CCHCHCCHCC/Rh(211) adsorption system
functional: r2SCAN+rVV10//rev-vdW-DF2
remark: the same calculation in rev-vdW-DF2 missed its lab check; the slab's lower magnetic state isn't used
E$_{form}$ using CH$_4$ gas and H$_2$ gas as references: 7.74 eV

zirconium arsenide Zr$_3$As$_2$ (#62), structure optimized with r2SCAN, axes chosen so that a > c > b
functional: LAK
specific Sharvin conductance, (001) plane: 0.256 ×10¹⁵ S/m²
specific Sharvin conductance, (100) plane: 0.230 ×10¹⁵ S/m²
specific Sharvin conductance, (010) plane: 0.205 ×10¹⁵ S/m²
specific Sharvin conductance, (110) plane: 0.209 ×10¹⁵ S/m²
specific Sharvin conductance, (101) plane: 0.255 ×10¹⁵ S/m²
specific Sharvin conductance, (011) plane: 0.216 ×10¹⁵ S/m²